First-principles data

Crystal	Case	Theory	Remark	C_Q(⁷¹Ga) [MHz]
am-InGaZnO4	Ga atom (bonded to 4 O; 3.16 Å from the defect) at an O vacancy (charge +2; the missing O was bonded to 2 In and 2 Zn; nearest metals Zn at 2.1 Å, In at 2.3 Å, In at 2.4 Å, Zn at 2.6 Å and Ga at 3.2 Å)	LAK on r2SCAN geometries	such values missed their lab check; a learned potential made the glass	26.7